Ge(100)-(2×1), with one OH and one H on each dimer, and every OH on the same side of the row, etch step (*Ge)2(*GeH)Ge(OH) + HBr(g) → (*Ge)2GeBr(OH) + *GeH2 (HBr breaking the Ge-Ge dimer bond), at the Ge that starts bonded to O at 1.80, Ge at 2.44, Ge at 2.45 and Ge at 2.51 Å, whose 2.51 Å bond breaks, 1.28 nm² cell; r2SCAN+rVV10 (remark: this method missed its lab check on barriers; a higher saddle may lie on the way); barrier height relative to the separated reactants: 0.63 eV; activation energy of the reverse reaction: 1.50 eV
GaN(0001):OH/H2O (3:1 over the surface Ga atoms), reaction O-H* + AlMe3 → O-AlMe2* + CH4 (first ligand exchange), lateral cell area of 1.05 nm²; ωB97M-V//r2SCAN+rVV10 (remark: r2SCAN+rVV10 missed its lab check on barriers; the polar slab has an unscreened field); transition state energy with respect to the isolated reactants: -0.84 eV; ΔE‡_rev (adsorbed products): 2.23 eV
a-SiO2 (1 OH per 6 Si, Si36O75H6 supercell), reaction Si-OH + CH3OH → Si-OCH3 + H2O of one molecule with one Si-OH bond, local environment of one typical 1.61 Å bond: 4 O around the attacked Si, 1 H and 1 Si on the leaving O, whose remaining bond makes 122° with that bond; PBE0-D3(BJ) on r2SCAN+rVV10 geometries (remark: barely checked against measurements; the glass is a bond-switching model; probably about 0.2 eV too low, to judge by coupled cluster on molecules; the highest of 2 saddles); energy of the activated complex relative to the free gas and the bare glass: 1.16 eV; transition-state energy above the molecule's lowest state beside the bond: 1.19 eV
hydrogenated amorphous silicon carbonitride (SiCN:H) with 21% H (modelled as Si46N32C26H28), reaction Si-N + H2 → Si-H + H-N of one molecule with one Si-N bond, mean over 3 typical bonds; r2SCAN+rVV10 (remark: barely checked against measurements; the glass is a bond-switching model; this glass's gap and easiest reactions may be those of defects; probably about 0.2 eV too low, to judge by coupled cluster on molecules; many such bonds gave no path; at some sites the attacked bond doesn't fully break); energy of the activated complex relative to the free gas and the bare glass: 2.44 eV; transition-state energy above the molecule's lowest state beside the bond: 1.58 eV
phosphosilicate glass with one P to eight Si (modelled as Si32P4O74), reaction P=O + H2 → P(H)-OH of one molecule with one P=O bond, at one 1.45 Å bond picked for a low transition state, with the attacked P bonded to 4 O, and the double bond's O to 1 P; rev-vdW-DF2 on r2SCAN+rVV10 geometries (remark: barely checked against measurements; the glass is a bond-switching model; other bonds change too; probably about 0.2 eV too low, to judge by coupled cluster on molecules; the highest of 2 saddles; a higher saddle may lie on the way); energy of the activated complex relative to the free gas and the bare glass: 1.67 eV; transition-state energy above the molecule's lowest state beside the bond: 1.45 eV
amorphous silicon oxycarbide with 9% C and no H (modelled as Si42C10O64), reaction Si-C + HCl → Si-Cl + H-C of one molecule with one Si-C bond, at one 1.88 Å bond picked for a low product, with the attacked Si bonded to 3 O and 1 C, and the leaving C to 4 Si at angles of 108°, 110° and 128° to the bond; r2SCAN on r2SCAN+rVV10 geometries (remark: barely checked against measurements; the glass is a bond-switching model; other bonds change too; probably about 0.2 eV too low, to judge by coupled cluster on molecules; the highest of 2 saddles); energy of the activated complex relative to the free gas and the bare glass: 3.14 eV; transition-state energy above the molecule's lowest state beside the bond: 3.35 eV
OSG (SiCOH) with a Si-CH2-Si to Si-O-Si ratio of 1:3 (Si32C16O48H32 cell), reaction Si-O + H2S → Si-SH + H-O of one molecule with one Si-O bond, scission of one 1.63 Å bond chosen for its low-lying transition state, with 3 O and 1 C around the attacked silicon and 2 Si subtending 138° at the leaving oxygen; rev-vdW-DF2 on r2SCAN+rVV10 geometries (remark: barely checked against measurements; the glass is a bond-switching model; probably about 0.2 eV too low, to judge by coupled cluster on molecules); energy of the activated complex relative to the free gas and the bare glass: 1.44 eV; transition-state energy above the molecule's lowest state beside the bond: 1.89 eV
Si(100)-(2×1) surface with every surface dimer terminated by one H per atom, etch step (*Si)2SiI2 + I(g) → (*Si)SiI3 + *Si• (I• breaking the Si-Si back bond; once the site has reacted with 1 HI), A = 1.18 nm² per surface cell; HSE06-D3(BJ)//r2SCAN+rVV10 with a CCSD(T) cluster correction (remark: this method missed its lab check on barriers; a barrierless path may exist; a structure isn't fully relaxed; its electronic state is in doubt; semilocal DFT tends to lower or remove radicals' barriers; without the halogen atom's spin-orbit coupling); TS energy relative to separated reactants: -0.07 eV
amorphous SiO2 of ordinary density, built by bond switching, reaction Si-O + HBr → Si-Br + H-O of one molecule with one Si-O bond, at one 1.62 Å bond picked for a low transition state, with the attacked Si bonded to 4 O, and the leaving O to 2 Si at an angle of 122° to the bond; rev-vdW-DF2 on r2SCAN+rVV10 geometries (remark: barely checked against measurements; the glass is a bond-switching model; probably about 0.2 eV too low, to judge by coupled cluster on molecules; the attacked bond doesn't fully break); energy of the activated complex relative to the free gas and the bare glass: 0.68 eV; transition-state energy above the molecule's lowest state beside the bond: 0.39 eV
non-crystalline SiC hydrogenated to 42 at.% H (cell formula Si40C44H60), reaction Si-C + HBr → Si-Br + H-C of one molecule with one Si-C bond, scissile Si–C bond of 1.88 Å, picked for low TS energy, attacked Si bound to 3 C and 1 Si, leaving C bound to 2 H and 2 Si at angles of 111°, 111° and 112° to the bond; r2SCAN on r2SCAN+rVV10 geometries (remark: barely checked against measurements; the glass is a bond-switching model; probably about 0.2 eV too low, to judge by coupled cluster on molecules); energy of the activated complex relative to the free gas and the bare glass: 0.89 eV; transition-state energy above the molecule's lowest state beside the bond: 0.84 eV
methylated silica glass (SiCOH) with three Si atoms per methyl group (simulation cell Si30C10O55H30), reaction Si-CH3 + HBr → Si-Br + CH4 of one molecule with one Si-CH3 bond, representative scissile bond of 1.83 Å, attacked Si center bearing 3 O and 1 C, departing C bearing 3 H and 1 Si, angled 109°, 111° and 112° from that bond; rev-vdW-DF2 on r2SCAN+rVV10 geometries (remark: barely checked against measurements; the glass is a bond-switching model; probably about 0.2 eV too low, to judge by coupled cluster on molecules); energy of the activated complex relative to the free gas and the bare glass: 1.71 eV; transition-state energy above the molecule's lowest state beside the bond: 1.90 eV
amorphous Ta2O5, reaction Ta-O + H2S → Ta-SH + H-O of one molecule with one Ta-O bond, at one 1.94 Å bond picked for a low product, with the attacked Ta bonded to 6 O, and the leaving O to 2 Ta at an angle of 133° to the bond; r2SCAN+rVV10 (remark: barely checked against measurements; a learned potential made the glass; other bonds change too; probably about 0.2 eV too low, to judge by coupled cluster on molecules; the search is unsure in glasses with a metal; the attacked bond doesn't fully break; a higher saddle may lie on the way); energy of the activated complex relative to the free gas and the bare glass: 3.69 eV